Simulation summary

Crystal	Space group	Case	Functional	Remark	Result
Li2LuO6I	R-3	at 8 GPa	DFT (PBEsol)	-	mean atomic volume 10.6 Å^3/atom
ZnCd3Te3Se	R3m	-	r2SCAN meta-GGA	-	electron effective mass 0.10 m_0
YGaAl3N5	Imm2	+0.5% biaxial strain in the (100) plane	TASK	-	calculated lowest direct band-gap energy E_dir 3.272 eV
WPtCd	P4/nmm	-	DFT (PBEsol)	-	C33 216.9 GPa; C44 20.74 GPa; Voigt-Reuss-Hill Poisson ratio ν_VRH 0.367; polycrystalline longitudinal elastic wave velocity v_l 3.768 km/s; isotropic aggregate V_S 1.729 km/s; θ_D from elastic constants 227.6 K
Lu2Ti2O7	C2/m	+3% uniaxial strain along [001], other dimensions held	PET-OMat-S (machine-learned potential)	-	elastic strain energy 7.531 meV atom⁻¹; tension-positive uniaxial stress 5.538 GPa
TiZr2Si2	P4/mbm	-	BLYP	-	heat of formation -0.67 eV per atom
Sr2ScRuO6	Fm-3m	on the lattice of Ba2ScRuO6	MACE-MPA-0 (machine-learned potential)	without LO-TO splitting	maximum zone-center phonon frequency (no LO-TO splitting) 716 cm-1
La4SiSeS2	P2/m	-	DFT (PBEsol)	-	heat of formation -1.81 eV per atom
InAl2P3	P3m1	+1% biaxial strain in the (0001) plane, other dimensions held	GFN1-xTB (tight binding)	-	elastic strain energy 2.276 meV atom⁻¹; mean in-plane stress (negative in compression) 1.545 GPa
BaCaIn2N2	Imma	-	DFT (PBEsol)	-	mean atomic volume 20.6 Å^3/atom
SrPb2O2Cl2	C2/m	-	rVV10	-	softest optical mode frequency at q = 0 (negative if unstable) 51.50 cm-1
LaTi2PdRh	Fmm2	-	DFT-LDA	-	density of states within about 0.4 eV of the Fermi energy 0.915 states/eV per atom